Simulation summary

Crystal & Symmetry & Method & Remark & Theoretical E$_{gap}$ [eV] \\
\hline
Au14GeSb & Amm2 & r²SCAN & - & 0.0 \\
ZrRhZn2 & Pmmn & r²SCAN & - & 0.0 \\
V$_{4}$O$_{5}$(AsO$_{4}$)$_{2}$ & P1, triclinic & HSE06 & - & 2.8 \\
Co$_{6}$OF$_{11}$ & Amm2, orthorhombic & HSE06 & - & 2.4 \\
CaCu$_{2}$GeSe$_{4}$ & I$\bar{4}$2m, tetragonal & r²SCAN & - & 1.0 \\
KNd(NH$_{2}$)$_{4}$ & C2/c, monoclinic & r²SCAN & 4f levels left out & 3.2 \\
LaFe4Sn6 & I-42m & r²SCAN & - & 0.0 \\
Fr$_{2}$RbYF$_{6}$ & Fm$\bar{3}$m, cubic & HSE06 & - & 8.1 \\
Cs2CaMnCl6 & Fm-3m & r2SCAN+U+rVV10 & - & 4.9 \\
C$_{7}$H$_{5}$ONS & P2$_{1}$, monoclinic & HSE06 & - & 4.1 \\
Au$_{2}$GaAl$_{6}$ & Immm, orthorhombic & r²SCAN & - & 0.0 \\
Cd3PuO6 & R-3 & HSE06 & - & 2.5 \\
Bi$_{2}$Cu$_{3}$O$_{8}$ & P2$_{1}$/c, monoclinic & HSE06 & - & 0.0 \\
CuCrSnTe$_{4}$ & Imma, orthorhombic & r2SCAN+rVV10 & - & 0.0 \\
CaYP$_{7}$O$_{20}$ & C2/c, monoclinic & HSE06 & - & 7.4 \\
Sc4InC2Sb & P-6m2 & r²SCAN & - & 0.0 \\
KPbCuCl6 & C2 & r2SCAN+rVV10 & - & 0.3 \\
CaIrO3-type sodium zinc fluoride & - & HSE06 & - & 6.8 \\
C$_{8}$H$_{2}$Cl$_{5}$N & P2$_{1}$/m, monoclinic & HSE06 & - & 3.5 \\
Cs2TlIrI6 & Fm-3m & HSE06 & - & 2.2 \\
CoIr5 & Amm2 & r²SCAN & - & 0.0 \\
Na$_{2}$AgScF$_{6}$ & R3, rhombohedral & HSE06 & - & 5.2 \\
CoH$_{10}$As$_{4}$O$_{16}$ & P$\bar{1}$, triclinic & HSE06 & - & 4.2 \\
LaCl$_{2}$F & C2/c, monoclinic & HSE06 & - & 6.5 \\